DFT results

Ga4BP5 (space group No. 160), at 3 gigapascals / r²SCAN / volume: 18 Å³/atom